Simulation summary

monoclinic AgAuC<sub>4</sub>N<sub>4</sub> (space group P2/c) by r2SCAN meta-GGA => a-axis lattice constant 6.073 Å, cell parameter along the b axis 5.244 Å, lattice constant c 13.07 Å
ZrTaC2 (space group P3m1), Pb substituting for Ta (site 2 of 3), 1 in 9 by r2SCAN+SOC => density of electronic states g(E) within roughly 0.4 eV on either side of the Fermi level 0.269 states/eV per atom